We ran MACE-MPA-0 (machine-learned potential) on an ultrathin sheet of Ta₂PdS₃Te₂Se and found that its E_mix (reference: PdTa₂S₃Se₃ and PdTa₂S₃Te₃ sheets of the same type) is -5.907 meV atom⁻¹.